Calculated properties

Crystal, System, Theory, Remark, Result
vanadium on W's site in free-standing monolayer WSSe (Janus 2H), -, dielectric-dependent range-separated hybrid r2SCAN, such values missed their lab check, (0/−1) level relative to the valence band maximum 1.02 eV; (0/−1) level's depth below the conduction band minimum 1.75 eV; ε(0/-1) vs. vacuum -5.10 eV
RhH(PF₃)₄* → RhH(PF₃)₃* + PF₃* on Rh(111) precovered with 5.1 P atoms/nm², surface cell area 1.57 nm², optB88-vdW//rev-vdW-DF2, the same calculation in rev-vdW-DF2 missed its lab check on clean surfaces' barriers, "activation barrier relative to the adsorbed reactant 0.87 eV; transition-state level on the energy profile, with the gas-phase reactant as zero 0.09 eV"
the reactant complex of the gas-phase oxidative addition Ru(C2H5)Cp(CO) + Si2H6 → Ru(C2H5)(SiH3)2Cp(CO), singlet, ωB97X-D3(BJ), -, length of the silicon–silicon bond that breaks during the reaction 2.33 Å; Mayer bond order of the silicon–silicon bond that breaks during the reaction 0.94; Ru–Si bond length (shorter bond formed by the reaction) 2.37 Å; ruthenium–silicon Mayer bond order for the shorter bond formed during the reaction 0.77; Ru···Si separation for the longer bond made in the reaction 3.78 Å; ruthenium–silicon Mayer bond order for the longer bond formed during the reaction 0.03
single N-for-O substitution in an amorphous oxide with cation composition In:Ga:Zn = 10:1:1, "at an O site originally bonded to In at 2.08 Å, Zn at 2.09 Å, In at 2.11 Å, In at 2.52 Å, Fermi level at the conduction band minimum, against ½N2 and ½O2", HSE06 hybrid DFT, "a learned potential made the glass; not checked against measurements, and a related check on crystals missed; a single hole may be bound too weakly; one site in one model; may include the glass's own relaxation", E_f (q = 0) 4.93 eV